Calculations on the (110) surface of Al2CS in I-42d (7.1 Å film) with r2SCAN yield a surface energy per unit area of 1.61 J/m².

With PBEsol+D3, we obtain for the (001) surface of Ca2LaSbO6 in P21/c (4.1 Å film) (remark: doubtful: it includes the strain energy of another functional's geometry) a surface energy per unit area of 1.76 J/m².

With rev-vdW-DF2, we obtain for the (10-11) facet of Sr4HgPb2 in R-3m (film thickness 9.6 Å) (remark: doubtful: it includes the strain energy of another functional's geometry) a surface energy per unit area of 0.77 J/m².

Calculations on the (11-20) facet of BaSrPtGe in R3m (film thickness 8.8 Å) with r2SCAN+SOC (remark: doubtful: it includes the strain energy of another functional's geometry) yield a surface energy per unit area of 0.61 J/m².

With HSE12s, we obtain for the (100) facet of Ti2BN in Cmcm (film thickness 4.7 Å) (remark: doubtful: it includes the strain energy of another functional's geometry) a surface energy per unit area of 3.26 J/m².

With PET-OMAD-S (machine-learned potential), we obtain for the (010) facet of Ca2YAu3 in Cmmm (film thickness 22.8 Å) a surface energy per unit area of 0.58 J/m².

Calculations on the (11-20) facet of ScHfN2 in R-3m (film thickness 7.9 Å) with PBEsol yield a surface energy per unit area of 3.10 J/m².

Calculations on the (10-10) facet of Sr2Ag3In6 in P-62m (film thickness 21.9 Å) with PET-MAD-S 1.6 (machine-learned potential) yield a surface energy per unit area of 0.74 J/m².

Calculations on the (100) facet of Sc2Pd2Sn in P4/mbm (film thickness 11.2 Å) with rev-vdW-DF2 (remark: doubtful: it includes the strain energy of another functional's geometry) yield a surface energy per unit area of 1.54 J/m².

With PET-OMAD-S (machine-learned potential), we obtain for the (100) surface of LaIrPtSi2 in P4/nmm (8.4 Å film) a surface energy per unit area of 1.48 J/m².

Calculations on the (110) surface of Mg3ScNi4 in P4/mmm (6.5 Å film) with PBEsol yield a surface energy per unit area of 1.45 J/m².

Calculations on the (010) facet of KCl2 in C2/m (film thickness 6.5 Å) with LDA (remark: doubtful: it includes the strain energy of another functional's geometry) yield a surface energy per unit area of 0.33 J/m².

With HSE06, we obtain for the (11-20) facet of LiReO3 in R3c (film thickness 10.1 Å) (remark: doubtful: it includes the strain energy of another functional's geometry) a surface energy per unit area of 0.96 J/m².

Calculations on the (100) facet of FePd3Cu in Cmcm (film thickness 3.9 Å) with LDA (remark: doubtful: it includes the strain energy of another functional's geometry) yield a surface energy per unit area of 2.30 J/m².

Calculations on the (100) facet of RaSr2F6 in I4/mmm (film thickness 4.2 Å) with PET-MAD-S 1.6+D3(BJ) (machine-learned potential) yield a surface energy per unit area of 0.62 J/m².

Calculations on the (11-20) facet of RbGeO6I in P312 (film thickness 7.6 Å) with SevenNet-0 (machine-learned potential) yield a surface energy per unit area of 0.66 J/m².